First-principles data

## Sb₂STe₂ (space group R3m), neutral S_Sb defect (3-fold site), 35-atom supercell, referenced to the pure elements
GGA-PBE results
remark: doubtful: it includes the strain energy of another functional's geometry
defect formation energy: 1.67 eV